## amorphous SiO2 with 4.1 OH per nm², reaction O-H* + Hf(MeCp)2Me(OMe) → O-Hf(MeCp)2(OMe)* + CH4 (Hf(MeCp)2Me(OMe) = methoxo(methyl)bis(methylcyclopentadienyl)hafnium) at a full inhibitor layer of (dimethylamino)trimethylsilane (bound by SiMe3(NMe2) + H* → SiC3H9* + C2H7N; 2.8 per nm²), 1.45 nm² cell
HSE06-D3(BJ)//r²SCAN+rVV10 results
remark: not checked against measurements; a structure isn't fully relaxed; from a constrained structure, not a true saddle; one patch of a glass that a learned potential made; the slab has a lower form
apparent activation energy relative to the separated reactants: 2.96 eV
energy barrier with respect to the adsorbed state: 3.74 eV
shift of the transition-state energy by the inhibitor, inhibited less uninhibited surface, each at its best site: 3.76 eV